DFT results

- cubic Ga4Sb3As in P-43m, No. 215: r2SCAN (remark: doubtful: it includes the strain energy of another functional's geometry) formation energy -0.26 eV atom⁻¹
- InGaNSb in R3m: PW91 formation energy 0.06 eV atom⁻¹
- orthorhombic CoNiRu in Imm2, No. 44: PET-OMat-S (machine-learned potential) formation energy 0.12 eV atom⁻¹
- AlIn5Ga2N6As2 in Imm2: PBEsol formation energy -0.10 eV atom⁻¹